First-principles data

1. an O vacancy in amorphous InGaZnO4 of low density (5.53 g/cm³), 168-atom sample no. 1: DD-PBE0 + transition-state theory with r2SCAN prefactors (remark: a learned potential made the glass; not checked against measurements) log₁₀(D / cm² s⁻¹) in charge state +2 at 100 °C -21.4, log₁₀(D / cm² s⁻¹) in charge state +2 at 200 °C -17.2, log₁₀(D / cm² s⁻¹) in charge state +2 at 300 °C -14.5, log₁₀(D / cm² s⁻¹) in charge state +2 at 400 °C -12.6